At the r2SCAN+rVV10 level, the etch step Br2(g) → Br (on a further Ge and a further Ge) + Br (on the site's own Ge), with the surface's Ge-Ge parted, and Ge-F formed (the first reaction of Br2 near the Ge-Ge back bond of (*Ge)2GeF2; once the site has reacted with 1 F2) on Ge(100)-(2×1):F with one F per dimer atom (1.28 nm² supercell) shows a vibrational zero-point correction to ΔE‡ with respect to the pre-reaction adsorption complex of -0.01 eV, a zero-point vibrational energy (ZPVE) contribution to the transition state energy relative to isolated reactants of 0.01 eV, a zero-point contribution to the adsorption energy of the reactant of 0.01 eV and a ΔZPE_rxn (separated reactants → product) of 0.00 eV.
At the r2SCAN+rVV10 level, the reaction O-H* + O-Al(NMe2)2* → (O)2Al(NMe2)* + HNMe2 (later ligand exchange; following O-H* + Al(NMe2)3 → O-Al(NMe2)2* + HNMe2; the grafted Al is bonded to one O and one OH of the surface) on hydroxylated α-Al2O3(0001) with 15.3 bridging OH per nm² (1.37 nm² surface cell) shows a zero-point correction to the activation barrier (from the start of the path) of 0.01 eV and a change in zero-point energy on reaction to the separated products of 0.00 eV.
At the r2SCAN+rVV10 level, the reaction O-H* + O-Mn(C5H5)* → (O)2Mn* + CpH (later ligand exchange; following O-H* + MnCp2 → O-Mn(C5H5)* + CpH; the grafted Mn is bonded to one O and one OH of the surface) on amorphous SiO2 surface with an OH density of 4.1 nm⁻² (surface cell area 1.45 nm²) (remark: one patch of a glass that a learned potential made) shows a zero-point vibrational energy correction to the barrier height of -0.13 eV and a change in zero-point energy on reaction to the separated products of -0.04 eV.
At the r2SCAN+rVV10 level, the reaction SiF4(g) → SiF3* + F* (dissociative adsorption; SiF3 goes to the Si rest atom and F to the Si adatom) at an adatom and the nearest rest atom (bare Si and bare Si) on clean Si(111)-2×2 adatom model (1.54 nm² surface cell) shows a ΔZPE‡ relative to the adsorbed pre-reaction complex of -0.02 eV, a ZPE contribution to the barrier height measured from the separated reactants of -0.01 eV, a zero-point vibrational energy (ZPVE) correction to the adsorption energy prior to reaction of 0.01 eV and a ZPE contribution to the product energy relative to the separated reactants of 0.03 eV.
According to r2SCAN+rVV10, the reaction AsH3(g) + CH3* → AsH2* + CH4(g) (exchange with a surface group; the molecule's H atom bonds to the surface group's C atom, and the rest of the molecule stays on the surface) at a surface Ga atom on otherwise clean GaAs(110) surface (H bonded to a neighbouring As, A = 1.35 nm² per cell) has a ΔE_ZPE of the intrinsic activation barrier (adsorbed state → TS) of -0.07 eV.
At the r2SCAN+rVV10 level, the etch step (*N)2(*NH)SiF + HF(g) + HF(g) → (*N)2SiF2 + *NH2 + HF(g) (HF breaking the Si-N back bond (to *NH), with a second HF as the proton's relay) on a-Si3N4 with 4.3 NH2/nm² and 4.3 NH/nm² (at the Si atom initially bonded to one F (1.61 Å) and three N (1.70, 1.78, 1.82 Å), 1.70 Å bond cleaved, 1.16 nm² surface cell) (remark: a proton is already shared or passed in the adsorbed state; one patch of a glass that a learned potential made; one site of one small amorphous model; the saddle covers only a later part of the step; the surface is metastable, as it has a lower form) shows a vibrational zero-point correction to ΔE‡ with respect to the pre-reaction adsorption complex of 0.02 eV.
At the r2SCAN+rVV10 level, the ligand transfer F* + SiCl4 → Cl* + SiFCl3, which hands Cl to a top Ga atom (originally bonded to 5 F; already with 1 Cl in place of as many F) on five-coordinate site of GaF3(01-12) (surface unit cell of 2.01 nm²) (remark: other bonds change too; the saddle covers only a later part of the step) shows a ZPVE correction to the energy barrier measured from the first point of the pathway of -0.01 eV and a ZPE correction to E_TS (referenced to separated reactants) of 0.04 eV.
According to r2SCAN+rVV10, the ligand transfer F* + AlCl(CH3)2 → Cl* + AlF(CH3)2, which hands Cl to a top Zr atom (originally bonded to 6 F) on non-crystalline ZrF4 (surface unit cell of 1.39 nm²) (remark: one site of one small amorphous model) has a change in zero-point energy from the adsorbed state to the transition state of -0.02 eV, a ZPE correction to E_TS (referenced to separated reactants) of 0.05 eV, a zero-point energy contribution to the adsorption energy prior to reaction of 0.07 eV and a ΔE_ZPE for the reaction, from isolated reactants to isolated products of 0.00 eV.